1. Co2 Fe1 Ni1 Zr8 (space group P422): EAM (force field) (remark: doubtful: it relaxed to a cell whose proportions differ from the given one's by over 8%) single-crystal elastic constant C44 53.39 GPa, polycrystalline Poisson's ratio ν (Hill average) 0.366, polycrystalline longitudinal sound velocity 4.912 km/s, S-wave velocity of the polycrystalline material 2.255 km/s, Debye temperature from elastic wave velocities 288.4 K